compound; space group; functional; remark; magnetic moment [μB per atom]
hexagonal SrTa4O11 (strontium tantalum oxide); P6322; HSE06; -; 0.00
In3Al5O12; Ia-3d; HSE06; -; 0.00
InTaS2; P-6m2; PBEsol; -; 0.00
Hf4Zr6Ga3Sb3; P-62m; r2SCAN; -; 0.00
tetragonal intermetallic ZrTiZn2; P4/mmm; r2SCAN; -; 0.00
scheelite-type barium tungstate; I41/a; HSE06; -; 0.00
orthorhombic Cs2HfO3 (cesium hafnium oxide); Cmc21; r2SCAN; -; 0.00
tetragonal Sr8Pd23HfO32 (strontium palladium hafnium oxide); I-4m2; r2SCAN; -; 0.00
Ba3Au3Zn2; Cmcm; r2SCAN; -; 0.00
Fe5CoAl6; P2/m; r2SCAN; the magnetic order is undecided; 0.00
BaTe4O9; C2/c; HSE06; -; 0.00
orthorhombic LiTi2N3 (lithium titanium nitride); Immm; r2SCAN; -; 0.00